formula & symmetry & case & method & result \\
\hline
Cs2I6LiV & #164 & uniaxially strained by +2% along [0001] & PBEsol+SOC & density of states within about 0.2 eV of the Fermi energy 0.696 states/eV per atom; maximum spin magnetic moment on a single atom 1.983 μB; largest orbital moment magnitude on any atom 0.119 μB \\
MoNi2Rh & #123 & - & r2SCAN & density of states within about 0.2 eV of the Fermi energy 0.835 states/eV per atom; average band velocity magnitude at E_F 3.003 10⁵ m/s; DOS spin polarization near E_F 43.10 %; isotropic shear modulus μ (Hill approximation) 101.6 GPa; Hill-averaged Young's modulus 269.4 GPa; c11 375.6 GPa \\
O6Rb2RuSc & #225 & - & PBEsol & density of states within about 0.2 eV of the Fermi energy 0.407 states/eV per atom; isotropic shear modulus μ (Hill approximation) 82.71 GPa; Hill-averaged Young's modulus 207.2 GPa; c11 261.3 GPa; c12 78.62 GPa; c44 77.41 GPa \\
Au2NiSn & #123 & - & r2SCAN & density of states within about 0.2 eV of the Fermi energy 0.563 states/eV per atom \\